Q: What does r²SCAN give for the 99Ru Mössbauer resonance in AuRu2Zr3 [P4/mmm]?
A: The ruthenium isomer shift referenced to metallic ruthenium is 0.00 mm/s, the ruthenium nuclear quadrupole coupling e²Qq is 0.00 mm/s, the Vzz at the Ru nucleus is 0.036 ×10²¹ V/m² and the Ru quadrupolar asymmetry parameter ηQ is 0.00.

Q: What does r²SCAN give for the 99Ru Mössbauer spectrum of ScMg2Ru [P4mm]?
A: The ruthenium isomer shift referenced to metallic ruthenium is -0.24 mm/s, the ruthenium nuclear quadrupole coupling e²Qq is 0.62 mm/s, the Vzz at the Ru nucleus is 7.97 ×10²¹ V/m² and the Ru quadrupolar asymmetry parameter ηQ is 0.00.

Task: estimate the r²SCAN result for the 99Ru Mössbauer resonance in GaZnRuCo [I-4m2].
Answer: ruthenium isomer shift referenced to metallic ruthenium -0.50 mm/s, ruthenium nuclear quadrupole coupling e²Qq 0.10 mm/s, Vzz at the Ru nucleus 1.28 ×10²¹ V/m² and Ru quadrupolar asymmetry parameter ηQ 0.00

Task: estimate the r²SCAN result for the 99Ru Mössbauer resonance in Ag2RuCa8 [Cm].
Answer: ruthenium isomer shift referenced to metallic ruthenium 0.12 mm/s, ruthenium nuclear quadrupole coupling e²Qq -0.20 mm/s, Vzz at the Ru nucleus -2.54 ×10²¹ V/m² and Ru quadrupolar asymmetry parameter ηQ 0.36

Task: estimate the r²SCAN result for the 99Ru Mössbauer resonance in TaRuSr2O6 [Fm-3m].
Answer: ruthenium isomer shift referenced to metallic ruthenium -0.53 mm/s and ruthenium nuclear quadrupole coupling e²Qq 0.00 mm/s

Task: estimate the r²SCAN+rVV10 result for the 99Ru Mössbauer resonance in RuCs3Br7 [P4/mbm].
Answer: ruthenium isomer shift referenced to metallic ruthenium -0.47 mm/s, ruthenium nuclear quadrupole coupling e²Qq 1.67 mm/s, Vzz at the Ru nucleus 21.6 ×10²¹ V/m² and Ru quadrupolar asymmetry parameter ηQ 0.07

Task: estimate the r²SCAN result for the 99Ru Mössbauer resonance in OsRu2Ba3O9 [R-3m].
Answer: ruthenium isomer shift referenced to metallic ruthenium -0.43 mm/s, ruthenium nuclear quadrupole coupling e²Qq 0.15 mm/s, Vzz at the Ru nucleus 1.90 ×10²¹ V/m² and Ru quadrupolar asymmetry parameter ηQ 0.00

Task: estimate the r²SCAN result for the 99Ru Mössbauer resonance in AlZrRu2 [Fm-3m].
Answer: ruthenium isomer shift referenced to metallic ruthenium -0.32 mm/s and ruthenium nuclear quadrupole coupling e²Qq 0.00 mm/s

Q: What does r²SCAN give for the 99Ru Mössbauer resonance in RuBiO4 [Cmcm]?
A: The ruthenium isomer shift referenced to metallic ruthenium is 0.04 mm/s, the ruthenium nuclear quadrupole coupling e²Qq is 0.16 mm/s, the Vzz at the Ru nucleus is 2.11 ×10²¹ V/m² and the Ru quadrupolar asymmetry parameter ηQ is 0.35.

Task: estimate the r²SCAN+rVV10 result for the 99Ru Mössbauer resonance in ruthenium tetroxide (RuO4) [C2/c].
Answer: ruthenium isomer shift referenced to metallic ruthenium 1.07 mm/s, ruthenium nuclear quadrupole coupling e²Qq -0.02 mm/s, Vzz at the Ru nucleus -0.25 ×10²¹ V/m² and Ru quadrupolar asymmetry parameter ηQ 0.67

Task: estimate the r²SCAN result for the 99Ru Mössbauer resonance in Ru2Ca3Ge7 [Cmmm].
Answer: ruthenium isomer shift referenced to metallic ruthenium -0.30 mm/s, ruthenium nuclear quadrupole coupling e²Qq -0.32 mm/s, Vzz at the Ru nucleus -4.13 ×10²¹ V/m² and Ru quadrupolar asymmetry parameter ηQ 0.27

Q: What does r²SCAN+rVV10 give for the 99Ru Mössbauer resonance in C7H5ClO2Ru [P21/c]?
A: The ruthenium isomer shift referenced to metallic ruthenium is -0.26 mm/s, the ruthenium nuclear quadrupole coupling e²Qq is 0.89 mm/s, the Vzz at the Ru nucleus is 11.5 ×10²¹ V/m² and the Ru quadrupolar asymmetry parameter ηQ is 0.74.

Task: estimate the r²SCAN result for the 99Ru Mössbauer resonance in RuLaAsF [P4/nmm].
Answer: ruthenium isomer shift referenced to metallic ruthenium -0.50 mm/s, ruthenium nuclear quadrupole coupling e²Qq 0.14 mm/s, Vzz at the Ru nucleus 1.77 ×10²¹ V/m² and Ru quadrupolar asymmetry parameter ηQ 0.00

Q: What does r²SCAN give for the 99Ru Mössbauer spectrum of CaRu2Zn3 [P6/mmm]?
A: The ruthenium isomer shift referenced to metallic ruthenium is -0.40 mm/s, the ruthenium nuclear quadrupole coupling e²Qq is -0.67 mm/s, the Vzz at the Ru nucleus is -8.68 ×10²¹ V/m² and the Ru quadrupolar asymmetry parameter ηQ is 0.00.

Q: What does r²SCAN give for the 99Ru Mössbauer spectrum of La3RuPt2 [P4/mmm]?
A: The ruthenium isomer shift referenced to metallic ruthenium is -0.05 mm/s, the ruthenium nuclear quadrupole coupling e²Qq is 0.12 mm/s, the Vzz at the Ru nucleus is 1.49 ×10²¹ V/m² and the Ru quadrupolar asymmetry parameter ηQ is 0.00.

Q: What does r²SCAN give for the 99Ru Mössbauer resonance in Pt9RuMn2 [P4/mmm]?
A: The ruthenium isomer shift referenced to metallic ruthenium is -0.43 mm/s, the ruthenium nuclear quadrupole coupling e²Qq is 0.12 mm/s, the Vzz at the Ru nucleus is 1.61 ×10²¹ V/m² and the Ru quadrupolar asymmetry parameter ηQ is 0.00.

Task: estimate the r²SCAN result for the 99Ru Mössbauer resonance in ZnRuCoMn [F-43m].
Answer: ruthenium isomer shift referenced to metallic ruthenium -0.21 mm/s, ruthenium nuclear quadrupole coupling e²Qq -0.20 mm/s, Vzz at the Ru nucleus -2.62 ×10²¹ V/m² and Ru quadrupolar asymmetry parameter ηQ 0.00

Q: What does r²SCAN give for the 99Ru Mössbauer resonance in Zn3RuSr [Pm-3m]?
A: The ruthenium isomer shift referenced to metallic ruthenium is -0.25 mm/s and the ruthenium nuclear quadrupole coupling e²Qq is 0.00 mm/s.

Task: estimate the r²SCAN result for the 99Ru Mössbauer resonance in RuEu2H6 [Fm-3m].
Answer: ruthenium isomer shift referenced to metallic ruthenium -0.18 mm/s and ruthenium nuclear quadrupole coupling e²Qq 0.00 mm/s

Q: What does r²SCAN+rVV10 give for the 99Ru Mössbauer resonance in RuCoSe2 [P-4m2]?
A: The ruthenium isomer shift referenced to metallic ruthenium is -0.43 mm/s, the ruthenium nuclear quadrupole coupling e²Qq is 0.06 mm/s, the Vzz at the Ru nucleus is 0.77 ×10²¹ V/m² and the Ru quadrupolar asymmetry parameter ηQ is 0.00.

Q: What does r²SCAN give for the 99Ru Mössbauer resonance in Ir5Ru [Cmmm]?
A: The ruthenium isomer shift referenced to metallic ruthenium is -0.19 mm/s, the ruthenium nuclear quadrupole coupling e²Qq is -0.05 mm/s, the Vzz at the Ru nucleus is -0.70 ×10²¹ V/m² and the Ru quadrupolar asymmetry parameter ηQ is 0.36.

Task: estimate the r²SCAN result for the 99Ru Mössbauer resonance in RuMo5V6 [Immm].
Answer: ruthenium isomer shift referenced to metallic ruthenium 0.14 mm/s and ruthenium nuclear quadrupole coupling e²Qq -0.01 mm/s

Task: estimate the r²SCAN result for the 99Ru Mössbauer resonance in IrRu3Sc2 [P63/mmc].
Answer: ruthenium isomer shift referenced to metallic ruthenium 0.19 mm/s, ruthenium nuclear quadrupole coupling e²Qq 0.16 mm/s, Vzz at the Ru nucleus 2.00 ×10²¹ V/m² and Ru quadrupolar asymmetry parameter ηQ 0.13

Task: estimate the r²SCAN result for the 99Ru Mössbauer spectrum of Y2RuPdAl4 [Amm2].
Answer: ruthenium isomer shift referenced to metallic ruthenium -0.13 mm/s, ruthenium nuclear quadrupole coupling e²Qq 0.43 mm/s, Vzz at the Ru nucleus 5.61 ×10²¹ V/m² and Ru quadrupolar asymmetry parameter ηQ 0.29